Calculated properties

Formula; Space group; Functional; Electron effective mass m* [mₑ]
LiGaAsI; R3m, No. 160; DFT (PBE); 0.07